[r2SCAN] orthorhombic diboron trioxide (B2O3) in Imm2: magnetic moment = 0.00 μ_B/atom